LDA predicts that bismuth substituting for silicon in trigonal AlCNSi in P3m1, #156 (sublattice concentration 1/18) (remark: doubtful: it includes the strain energy of another functional's geometry) has a substitution energy of 7.0 eV. HSE06 predicts that monoclinic Br$_{3}$IO$_{3}$W$_{2}$ in Cm, #8 (remark: doubtful: it includes the strain energy of another functional's geometry) has an energy of mixing from W2O3I4 and W2O3Br4 in the C2/m structure of -11.00 meV/atom. r²SCAN gives aluminum substituting for gallium in tetragonal Ga$_{2}$Pd$_{9}$Ta in P4/mmm, #123 (sublattice concentration 1/8) a lattice constant a of 3.912 Å, a lattice constant c of 11.65 Å, a mean distance from the doped site to its 12 nearest neighbours of 2.755 Å and a change in volume per atom of -0.024 %. GGA-PBEsol gives tetragonal GeIrMg in P4/nmm, #129 a density of states within about 0.2 eV of the Fermi level of 0.406 states/eV per atom, a shear modulus (Hill average) of 47.96 GPa, a Young's modulus (Hill average) of 126.6 GPa, an elastic constant C11 of 206.2 GPa, an elastic constant C12 of 88.01 GPa and an elastic constant C13 of 68.18 GPa. OFR2 predicts that the (100) surface plane of orthorhombic NiPSc in Pnma, #62 (12.5 Å thin film) has a density of states within about 0.2 eV of the Fermi level of 0.477 states/eV per atom. BEEF-vdW gives gallium substituting for copper (site 1 of 2) in pseudolyonsite (Cu$_{3}$O$_{8}$V$_{2}$) (sublattice concentration 1/6) (remark: not the ground state) a net spin moment of the cell of 3.999 μB and a largest spin moment on one atom of 0.537 μB. r²SCAN gives phosphorus substituting for tellurium (site 2 of 3) in monoclinic Ba$_{2}$GaTe$_{4}$ in P2$_{1}$/m, #11 (sublattice concentration 1/16) (remark: doubtful: the k-mesh, or the interpolation on it, may be too coarse) a substitution energy of 2.1 eV. GGA-PBEsol predicts that a neutral Ti-on-Fe antisite in TiFe3C in Pm-3m (35-atom cell) has a density of states within about 0.4 eV of the Fermi level of 0.710 states/eV per atom.